{"compound": "orthorhombic titanium germanide (Ti5Ge3)", "space_group": "No. 69", "system": "neutral Ge vacancy (9-fold site), 32-atom cell", "method": "r2SCAN meta-GGA", "density of states within about 0.4 eV of the Fermi level [states/eV per atom]": 1.047}